Simulation summary

* gas-phase reaction Ti(OMe)4(PMe3) → Ti(OMe)4 + PMe3: PBE0-D3(BJ) d(Ti-P) to the leaving ligand in the reactant 2.760 angstrom, total WMBO to the leaving ligand 0.28, reciprocal of the compliance constant of the bond that breaks 40 N/m, q_Bader(LG), reactant (LG = leaving group) 0.11 e, vertical bond dissociation energy, electronic energy only 77 kJ mol⁻¹